DFT results

compound & space group & method & ΔE_f [eV atom⁻¹] \\
\hline
Cs2Al[B(OH)4](OH)4 & P4_2/n & r2SCAN & -1.70 \\